Computed values

* La$_2$MgAl$_2$ in Cmmm: r2SCAN volume-normalized absorption cross section of a small nanosphere in water (400–700 nm) 19 μm²/μm³, volume-normalized absorption cross section of a small nanosphere in water (700–1350 nm) 4.7 μm²/μm³
* WRu$_2$Ir in Ama2: r2SCAN volume-normalized absorption cross section of a small nanosphere in water (400–700 nm) 5.9 μm²/μm³, volume-normalized absorption cross section of a small nanosphere in water (700–1350 nm) 3.3 μm²/μm³
* HfTiCoCu in F$\bar{4}$3m: r2SCAN volume-normalized absorption cross section of a small nanosphere in water (400–700 nm) 17 μm²/μm³, volume-normalized absorption cross section of a small nanosphere in water (700–1350 nm) 6.7 μm²/μm³
* RhAgSn4 in I4/mcm: r2SCAN volume-normalized absorption cross section of a small nanosphere in water (400–700 nm) 11 μm²/μm³, volume-normalized absorption cross section of a small nanosphere in water (700–1350 nm) 3.1 μm²/μm³
* SrNiZn$_3$ in Pm$\bar{3}$m: r2SCAN volume-normalized absorption cross section of a small nanosphere in water (400–700 nm) 13 μm²/μm³, volume-normalized absorption cross section of a small nanosphere in water (700–1350 nm) 7.6 μm²/μm³
* Co$_2$CrSi in Fm$\bar{3}$m: r2SCAN volume-normalized absorption cross section of a small nanosphere in water (400–700 nm) 6.2 μm²/μm³, volume-normalized absorption cross section of a small nanosphere in water (700–1350 nm) 4.9 μm²/μm³
* CaIrSb in Pnma: r2SCAN volume-normalized absorption cross section of a small nanosphere in water (400–700 nm) 23 μm²/μm³, volume-normalized absorption cross section of a small nanosphere in water (700–1350 nm) 7.0 μm²/μm³
* Ti$_4$PdZn$_5$ in P4/mmm: r2SCAN volume-normalized absorption cross section of a small nanosphere in water (400–700 nm) 17 μm²/μm³, volume-normalized absorption cross section of a small nanosphere in water (700–1350 nm) 4.5 μm²/μm³
* WMoTeS$_3$ in P3m1: r2SCAN+rVV10 volume-normalized absorption cross section of a small nanosphere in water (400–700 nm) 5.2 μm²/μm³, volume-normalized absorption cross section of a small nanosphere in water (700–1350 nm) 1.2 μm²/μm³
* Zr$_2$FeCo$_3$ in R$\bar{3}$m: r2SCAN volume-normalized absorption cross section of a small nanosphere in water (400–700 nm) 11 μm²/μm³, volume-normalized absorption cross section of a small nanosphere in water (700–1350 nm) 3.6 μm²/μm³
* Ca$_2$Zn$_3$Ge in Fmmm: r2SCAN volume-normalized absorption cross section of a small nanosphere in water (400–700 nm) 22 μm²/μm³, volume-normalized absorption cross section of a small nanosphere in water (700–1350 nm) 5.2 μm²/μm³
* Sr2Rh6P5 in I4/mmm: r2SCAN volume-normalized absorption cross section of a small nanosphere in water (400–700 nm) 20 μm²/μm³, volume-normalized absorption cross section of a small nanosphere in water (700–1350 nm) 6.7 μm²/μm³
* La4NSeS2 in P2/m: r2SCAN volume-normalized absorption cross section of a small nanosphere in water (400–700 nm) 21 μm²/μm³, volume-normalized absorption cross section of a small nanosphere in water (700–1350 nm) 19 μm²/μm³
* fluorite americium(IV) oxide: r2SCAN volume-normalized absorption cross section of a small nanosphere in water (400–700 nm) 9.2 μm²/μm³, volume-normalized absorption cross section of a small nanosphere in water (700–1350 nm) 25 μm²/μm³
* Mg$_6$MnCrO$_8$ in P4/mmm: r2SCAN+U volume-normalized absorption cross section of a small nanosphere in water (400–700 nm) 1.4 μm²/μm³, volume-normalized absorption cross section of a small nanosphere in water (700–1350 nm) 9.3 μm²/μm³
* Au$_2$Ge$_2$Bi in I4/mmm: r2SCAN volume-normalized absorption cross section of a small nanosphere in water (400–700 nm) 9.0 μm²/μm³, volume-normalized absorption cross section of a small nanosphere in water (700–1350 nm) 2.6 μm²/μm³
* MnRhZnGa in F$\bar{4}$3m: r2SCAN volume-normalized absorption cross section of a small nanosphere in water (400–700 nm) 20 μm²/μm³, volume-normalized absorption cross section of a small nanosphere in water (700–1350 nm) 9.8 μm²/μm³
* MgIr2Al in P4/mmm: r2SCAN volume-normalized absorption cross section of a small nanosphere in water (400–700 nm) 20 μm²/μm³, volume-normalized absorption cross section of a small nanosphere in water (700–1350 nm) 9.5 μm²/μm³
* ScHf$_3$Co$_2$ in Pmc2$_1$: r2SCAN volume-normalized absorption cross section of a small nanosphere in water (400–700 nm) 11 μm²/μm³, volume-normalized absorption cross section of a small nanosphere in water (700–1350 nm) 4.9 μm²/μm³
* LaPdCuGa$_2$ in P4/nmm: r2SCAN volume-normalized absorption cross section of a small nanosphere in water (400–700 nm) 28 μm²/μm³, volume-normalized absorption cross section of a small nanosphere in water (700–1350 nm) 4.9 μm²/μm³
* MgPt3Zn2 in P4/mmm: r2SCAN volume-normalized absorption cross section of a small nanosphere in water (400–700 nm) 19 μm²/μm³, volume-normalized absorption cross section of a small nanosphere in water (700–1350 nm) 5.7 μm²/μm³
* La$_2$Au$_4$InGe$_3$ in P$\bar{4}$m2: r2SCAN volume-normalized absorption cross section of a small nanosphere in water (400–700 nm) 15 μm²/μm³, volume-normalized absorption cross section of a small nanosphere in water (700–1350 nm) 6.1 μm²/μm³
* SrLaGa2 in P21/m: r2SCAN volume-normalized absorption cross section of a small nanosphere in water (400–700 nm) 20 μm²/μm³, volume-normalized absorption cross section of a small nanosphere in water (700–1350 nm) 6.5 μm²/μm³
* Zr$_2$NiIr in Amm2: r2SCAN volume-normalized absorption cross section of a small nanosphere in water (400–700 nm) 13 μm²/μm³, volume-normalized absorption cross section of a small nanosphere in water (700–1350 nm) 4.7 μm²/μm³